First-principles data

formula & space group & case & functional & result \\
\hline
cubic VIrSn & F$\bar{4}$3m & - & PBEsol+DMFT & maximum PM-phase persistent d-shell moment 0.073 μB; maximum equal-time d-shell moment 1.891 μB \\
Ta2WMoP4 & Pmm2 & - & HSE06 & N(E) within ~0.2 eV of E$_{F}$ 0.279 states/eV per atom \\
Mg2HgSeTe2 & P1 & - & LDA & cell volume per atom 30.9 A^3/atom \\
AgSbSe & Pnma & - & PET-MAD-S 1.6 (machine-learned potential) & cell volume per atom 29.4 A^3/atom \\
Sc2SrSnO6 & R3 & - & GGA-PBEsol & Voigt–Reuss–Hill shear modulus 65.82 GPa; E$_{Hill}$ 171.9 GPa; elastic stiffness c11 265.2 GPa; elastic stiffness c12 124.0 GPa; elastic stiffness c13 91.63 GPa \\
cubic IrCu$_{2}$Al & F$\bar{4}$3m & - & GGA-PBEsol & min. optical phonon freq. at Γ (imag. as negative) 145.0 cm^-1 \\
monoclinic BaCF & C2/m & +2.4% biaxial strain in the (001) plane, other dimensions held & DD-RSH-CAM & calculated minimum direct energy gap 6.864 eV \\
tetragonal LaIrSiC & P4/nmm & - & LDA & cell volume per atom 16.7 A^3/atom \\